the short-circuited TiC(111)/Pca2_1-ZrO2(001)/TiC(111) heterostructure with each electrode terminated by its Ti plane (8 cation planes thick, rock-salt TiC strained to fit the film, abrupt single-domain model, polarization counted from cubic fluorite) was studied in spin-polarized r2SCAN+rVV10 on geometries relaxed without spin (remark: the same calculation in HSE06 missed its lab check; the film became distorted at an interface), where its electron barrier height for polarization directed away from the interface equals 0.53 eV, its n-type Schottky barrier with polarisation pointing towards the interface equals 0.40 eV, its Schottky barrier for holes Φ_Bp (P away from the contact) equals 3.87 eV and its p-type Schottky barrier with polarisation pointing towards the interface equals 3.99 eV. An ordered monolayer of the sulfonic acid C8H18O3S (R-SO3H → RSO3* + ½ H2, R = octyl) on bare (110)-oriented RuAl surface (3.19 molecules per nm², 2 per cell) was studied in BEEF-vdW on rev-vdW-DF2 geometries (remark: this kind of calculation missed its lab check; r2SCAN+rVV10's magnetism here may be an artefact; such changes were mostly too negative), where its work function shift relative to the uncoated surface equals -2.00 eV. Hg on Si's site in beta-Si3N4 (space group P63/m) (charge -1, spin 1/2, about Cs symmetry, nucleus: N with 3 Si at 1.73 to 1.74 Å, 2.58 Å from the atom with the most spin) was studied in r2SCAN on HSE06 geometries (remark: in a test radical the isotropic part was over 25% off the all-electron value), where its a_iso(¹⁴N) equals 10.4 MHz and its ¹⁴N anisotropic hyperfine constant b (A∥ = a + 2b) equals 4.48 MHz. Within r2SCAN meta-GGA, Ca-Ti co-doped h-BN-like AlN (16.7% Ca, 16.7% Ti of cation sites), constrained to be planar (clamped to the wurtzite phase's (0001) plane at +3% biaxial strain, one quasi-random Al32Ca8Ti8N48 cell) (remark: not checked against measurements) is found to have an energy relative to the wurtzite film of 171.1 meV per formula unit. The H_i–Hf_Al pair in alpha-Al2O3 (space group R-3c, No. 167) (charge +1, spin 1/2, about C1 symmetry, nucleus: Al with 6 O at 1.84 to 2.01 Å, 3.49 Å from the atom with the most spin) was studied in r2SCAN on HSE06 geometries (remark: this charge is never the stable one), where its ²⁷Al nuclear quadrupole coupling constant (NQCC) equals 2.80 MHz and its spin-up minus spin-down electron count in the atom's Voronoi cell equals 0.004 electrons. Within r2SCAN meta-GGA, brittle cleavage parallel to the (01-11) crystallographic plane of SiO2 (space group P3121, No. 152) (α-quartz structure, with a stepped cut in a cell of 7.31 × 9.83 Å at 110°) (remark: not checked against measurements; the slab may have begun to change phase, so it may depend on the thickness; the clean faces are a reconstruction, which may need heat to form; may depend on the slab's thickness; the indices depend on the axes' setting, which may be turned 180° about c from the usual one) is found to have a Griffith work of fracture after relaxation (both fracture surfaces together, lowest-energy structure identified by r2SCAN) of 2.29 J/m^2. Within rev-vdW-DF2, Al(dmap)(CH3) adsorbed on Al/Cu-terminated η2-CuAl(001) (axes b < c < a) (dmap: 1-dimethylamino-2-propoxide) is found to have a d_min(Al_ads-Al_surf) of 2.55 Å, a shortest O–Al bond length between adsorbate and surface of 1.90 Å, an intra-adsorbate Al–C bond length of 1.99 Å, a d_max(C-C) within the adsorbate of 1.53 Å, an intra-adsorbate Al–O bond length of 1.89 Å and an intra-adsorbate C–O bond length of 1.45 Å. The reaction Sn* + iPrOH(g) → Sn(OiPr)* + H* (on O) at a top Sn atom (originally bonded to 5 O) on bare rutile SnO2(110) (1.29 nm² cell) was studied in RPBE//r2SCAN+rVV10 (remark: not checked against measurements; a state may be metastable; sensitive to the slab's thickness), where its ΔE of ligand uptake equals -0.72 eV. Within RPBE//rev-vdW-DF2, the reaction Si2H6* + F* → SiH3SiH2* + HF* on the Si/Ti-terminated Ti5Si3(0001) surface (remark: the program warned about an electronic state; a much lower path may exist) is found to have an E_a relative to separately adsorbed reactants of 2.66 eV. a Ge vacancy near the interface of Al2O3 on Ge(001) (3.3 Å into the Ge from interface 1, the upper (001) face of Ge against Al2O3, at a site bonded to 4 Ge) was studied in TASK (remark: one site in one model; shallow levels aren't counted; includes a wider rearrangement of the stack; its rebonding leaves an atom further out short of a bond), where its thermodynamically stable charge state with the Fermi level at the Ge valence band maximum equals 0.00 e and its q(E_F = E_C), Ge equals -3 e. An O atom (bonded to 1 In and 3 Zn; to 2 In and 2 Zn without the defect; 2.72 Å from the defect) at an O vacancy holding two H (charge +2; as one H on metal and a hydroxyl; the missing O was bonded to 1 In and 2 Zn; nearest metals Zn at 1.7 Å, In at 2.1 Å, Zn at 2.5 Å, In at 3.4 Å and In at 3.5 Å) in amorphous In-Zn-O with In:Zn = 2:1 was studied in HSE06 on r2SCAN geometries (remark: such values missed their lab check; a learned potential made the glass), where its C_Q (e²qQ/h) of ¹⁷O equals -2.03 MHz. Within PBEsol on rescaled r2SCAN geometries, C trapped at a vacancy in W (space group Pm-3n) (the lowest of the inequivalent W sites) (remark: not checked against measurements) is found to have a log10 of the vacancy-to-host-atom ratio at which half of the carbon is trapped at 100 °C of -26.1, a log10 of the vacancy-to-host-atom ratio at which half of the carbon is trapped at 400 °C of -14.4 and a log10 of the vacancy-to-host-atom ratio at which half of the carbon is trapped at 800 °C of -9.0. the RhCl(PF3)2* + Al* → Rh(PF3)2* + AlCl* step on the (211) surface of Rh was studied in harmonic transition-state theory on rev-vdW-DF2 (remark: this method missed its lab check on barriers; a bond is so stretched that an adsorbate may be little more than its pieces; the barrier may be far too high, as the path may not begin at the reactant's lowest pose; the path may not begin at the reactant's pose; further bonds break past the saddle), where its log10(k_f/s⁻¹) at 200 °C, per site at unit coverages equals 4.5, its log10(k_f/s⁻¹) at 300 °C, per site at unit coverages equals 5.9 and its log10(k_f/s⁻¹) at 400 °C, per site at unit coverages equals 6.9. an Sn atom dissolved interstitially in amorphous Ti47N33O20 (relaxed from the largest voids, mean over sites) was studied in PBEsol on r2SCAN geometries (remark: the same calculation in r2SCAN missed its lab check; a learned potential made the glass; some hops end in hardly any well; other atoms move most in some hops; single hops understate the barrier to diffusion), where its lowest barrier for a single hop equals 2.18 eV and its solution energy at the saddle point of the lowest-barrier hop, relative to bulk Sn equals 3.88 eV. Interstitial iodine diffusion in TiAlN2 (space group I41/amd, No. 141) (at rest I takes a site of N and pushes that atom out, in the fastest direction, within the (001) plane, under 1 bar each of HI and H2, as if the solution stayed dilute and no compound formed) was studied in RPBE + harmonic transition-state theory on rescaled r2SCAN geometries and vibrations (remark: not checked against measurements; the small cell strains the interstitial, raising its energy; the small cell strains the saddle, raising its energy; one saddle of the network is mostly a move of host atoms, with an assumed prefactor; a lower path may have been missed; reaching this path from the most stable site may cost more), where its log₁₀[Φ/(atoms m⁻¹ s⁻¹)] at 100 °C equals -216.3, its log₁₀[Φ/(atoms m⁻¹ s⁻¹)] at 400 °C equals -112.8 and its log₁₀[Φ/(atoms m⁻¹ s⁻¹)] at 800 °C equals -64.7. Within DD-PBE0 on HSE06 geometries, As on Ge's site next to a vacancy of O in rutile GeO2 (space group P42/mnm) (charge 0, spin 1/2, about Cs symmetry, nucleus: O with 2 Ge at 1.82 to 1.86 Å and 1 As at 1.99 Å, 4.59 Å from the atom with the most spin) (remark: this charge is never the stable one) is found to have a ¹⁷O hyperfine coupling (A_xx + A_yy + A_zz)/3 of -36.7 MHz, an electron–nuclear dipolar coupling constant T for ¹⁷O (A∥ = A_iso + 2T) of -6.75 MHz, a ¹⁷O quadrupole coupling constant of 7.22 MHz and a spin-up minus spin-down electron count in the atom's Voronoi cell of 0.040 electrons. Within RPBE ΔSCF on r2SCAN+rVV10 geometries, a surface Ti atom (bonded to 5 N, and to C of the adsorbate; 0.1 Å above the adsorbate-free surface's top heavy atom; one of 2 alike) beside intact adsorbed C2H2 on TiN(100) (clean surface) (coverage 0.86 per nm²) (remark: its lab check passed, but had no case like this) is found to have a XPS chemical shift of Ti 2p3/2 from the substrate component of 0.19 eV. Within ωB97M-V/SMD//B3LYP-D4 with 12 explicit outer waters, the aqueous equilibrium [Hf(OH)2(H2O)6]²⁺ + C4H6O5 ⇌ [Hf(C4H4O5)(H2O)5]²⁺ + 3 H2O (ligand, in any protonation state: L-malate) (remark: not checked against measurements, and ωB97M-V/SMD's mean absolute error on binding constants is 2.5 log units) is found to have a decimal logarithm of the equilibrium constant K at 25 °C of 5.6 and a standard reaction free energy ΔG° at 25 °C of -32.0 kJ/mol. Si on Al's site next to a vacancy of N in wurtzite AlN (space group P63mc) (charge +1, spin 1/2, about Cs symmetry) was studied in PBEsol on HSE06 geometries, where its summed spin population Σρ(Al) equals 0.39 electrons, its summed spin population Σρ(N) equals 0.29 electrons and its summed spin population Σρ(Si) equals 0.32 electrons. the reaction AlH3(N(CH3)3)* → AlH2(N(CH3)3)* + H* on Al-terminated Al3Ti(110) precovered with 15.0 F per nm² (1.4 nm² cell) was studied in RPBE//rev-vdW-DF2 (remark: the layer has a lower arrangement that the search missed; the barrier may be far too high, as the path may not begin at the reactant's lowest pose; the surface itself rearranges; counts from the reactant's rearranged layer; the top may be too high, as its layer is in a higher form than the reactant's; may include a further rebuilding of the surface; it binds differently on the clean surface), where its change in transition-state energy from the clean surface, with both energies relative to the gas equals 1.77 eV. Within HSE06 on r2SCAN+rVV10 geometries, ZnO (wurtzite), Mn content 33.3% of cation sites (stress-free, one quasi-random Zn32Mn16O48 cell, uniform polarization reversal through the layered hexagonal structure) (remark: not checked against measurements; an electronic state is unsure; a structure has almost no gap, so the k-mesh may be too coarse) is found to have a polarization reversal barrier of 91.7 meV per formula unit. Within r2SCAN+rVV10, the etch step (*Ge)(*Si)(*SiI)GeI → (*Ge)(*Si)GeI2 + *Si (I moving from its neighbour; once the site has reacted with 1 I2) on bare Si0.5Ge0.5(100), with buckled dimers (p(2×2)) (1.22 nm² cell) (remark: this method missed its lab check on barriers; a higher saddle may lie on the way; one random arrangement of the alloy; other bonds change too; the product isn't quite the equation's; the saddle covers only a later part of the step; the saddle covers only part of the step) is found to have a back-reaction barrier of 0.06 eV. F on O's site (1.8 Å into the amorphous Al2O3 from the electrode's outer plane; nearest its centre are F at 0.0 Å, Al at 1.8 Å and W at 2.1 Å) in a stack of W(110)/amorphous Al2O3/W(110) with an excess of 6.2 O atoms nm⁻² was studied in PBEsol on r2SCAN geometries (remark: atoms' shifts narrowly missed their lab check; one small model of the interface; the stack has a lower, rebuilt form; includes a wider rearrangement of the stack; atoms move off their sites), where its initial-state O 1s core-level shift (CLS) in binding energy due to the defect for a single atom at 2.7 Å from its centre (lower in value of 2 inequivalent sites there) equals -0.10 eV, its defect-induced initial-state O 1s binding-energy shift for one atom 2.7 Å from the defect center (higher-valued of 2 site types at that distance) equals 0.47 eV, its initial-state O 1s XPS shift produced by the defect at a single atomic site 2.8 Å from its center equals 0.02 eV, its initial-state Al 2p XPS shift produced by the defect at a single atomic site 2.9 Å from its center equals -0.13 eV, its initial-state W 4f XPS shift produced by the defect at a single atomic site 3.0 Å from its center equals 0.07 eV and its initial-state W 4f XPS shift produced by the defect at a single atomic site 3.1 Å from its center equals 0.00 eV. Within r2SCAN+rVV10, the reaction Si-H + H2S → Si-SH + H2 of one molecule with one Si-H bond in non-crystalline SiC hydrogenated to 42 at.% H (cell formula Si40C44H60) (at one 1.49 Å bond picked as typical, with the attacked Si bonded to 2 H and 2 C, and the leaving H to 1 Si, with the molecule beside it, before it reacts) (remark: the glass is a bond-switching model) is found to have a distance between the attacked Si and the leaving H of 1.49 Å, a d(Si–S) between the attacked atom and the S from the molecule of 3.62 Å, an interatomic distance between the reacting molecule's S and the migrating H of 1.34 Å and a separation between the leaving and transferred hydrogen atoms of 3.92 Å.